Computed values

Within r²SCAN, P segregated at the Σ5 (310)[001] symmetric tilt grain boundary in bcc W (solute coverage of one atom per 0.79 nm²) (remark: only its sign was checked against measurements) is found to have a Δ(2γ_int) per solute atom in the Rice-Wang model, solute at its most stable site on either fracture surface (negative = embrittling) of -1.88 eV and a change in work of separation per area, solute in the most favourable surface site on either side of the fracture of -0.38 J m⁻². polar orthorhombic (Pca21) ZrO2 with Sr on 6.25% of the cation sites and W on 6.25% of the cation sites (stress-free, one quasi-random Zr28Sr2W2O64 cell, single domain, axis 1 the long one and 3 along the polarization as counted from fluorite) was studied in r2SCAN+rVV10 (remark: not checked against measurements), where its stiffness coefficient C44 equals 78 GPa, its stiffness coefficient C55 equals 74 GPa and its stiffness coefficient C66 equals 109 GPa. Within LDA on r2SCAN+rVV10 geometries, a shorted capacitor of polar (Pca21) Hf0.5Zr0.5O2 (001) between W(110) electrodes (8 cation planes thick, ordered alloy, bcc W strained to fit the film, abrupt single-domain model, polarization counted from cubic fluorite, with Zr in place of all the outermost cations at its top interface, polarized toward the top interface) (remark: not checked against measurements) is found to have an out-of-plane electric field Ez inside the film (negative if antiparallel to P) of 2.8 MV/cm. Within ωB97M-V/SMD//B3LYP-D4, the third saddle point along the reaction path for W–O bond rupture by HBr in water-solvated WO₂(OH)-OWO₂OH (cluster model for WO₃) (3 further explicit waters, etchant at 1 mol/L, its parts already together, a path on which the metal first binds the new group; at this point: W-O breaks) is found to have an IAO net charge q(W) of the central atom of 1.95 e and an IAO charge on the leaving O of -0.81 e. Within ωB97M-V/SMD//B3LYP-D4, the second intermediate in the aqueous cleavage of the Si-O bond of Si(OSiH3)(OH)2-OH (a cluster model of SiO2) by two HF (3 further explicit waters, etchant at 1 mol/L, its parts already together, associative path; at this point: adduct) is found to have a Si-O WBO (bond to leaving group) of 0.68, an IAO net charge q(Si) of the central atom of 1.93 e, an IAO charge on the leaving O of -0.88 e and a Si–F Wiberg index for the newly created bond of 0.51. Within PW6B95-D3(BJ)//ωB97X-D3(BJ), the product complex for the gas-phase ligand-exchange reaction MoBr₄ + Al(CH₃)₃ → Mo(CH₃)Br₃ + Al(CH₃)₂Br (triplet multiplicity) (remark: not checked against measurements) is found to have a ΔH_298 with respect to the isolated reactants of -128.4 kJ/mol. the reaction Ni(CH₂CHCH₂)₂* → Ni(CH₂CHCH₂)(CH₂CHCH)* + H* on Ni-terminated δ-Ni₂Si(100) (axes b < a < c) precovered with 6.7 CH₃ per nm² (1.05 nm² of surface per periodic cell) was studied in rev-vdW-DF2 (remark: the surface itself rearranges; the layer rearranges into a higher form than its reference, and a lower one may exist; getting through the layer probably has a higher barrier), where its transition-state C–H bond length for the bond being broken equals 1.73 Å, its rigid-slab imaginary frequency at the first-order saddle point, given as a positive number equals 741 cm-1, its net Bader charge of the adsorbate at the transition state equals -0.26 e and its zero-point vibrational energy correction to the forward reaction barrier equals -0.15 eV. An O atom (in OS; bonded to S) of reacted SOCl2 (split into ClOS (on Ir and O) and Cl (on Ir)) on Ir(111)-(2×2) with 0.25 ML of O in fcc sites (coverage 0.98 × 10¹⁴ cm⁻²) was studied in r2SCAN on r2SCAN+rVV10 geometries (remark: other products may be lower), where its Q_Bader of O (ground state) equals -1.17 e, its Bader charge of O with the core hole (hole charge included) equals -0.75 e and its Bader electrons gained by the adsorbate upon core-hole creation (overestimates the charge transfer) equals 0.85.